DFT results

1. InClBr2 (P1): rVV10 wavenumber of the lowest-lying optical phonon at the Brillouin zone centre (negative if imaginary) 51.63 1/cm
2. PbZn3TeSe3 (Pm): r²SCAN50 mean atomic volume 26.7 Å^3/atom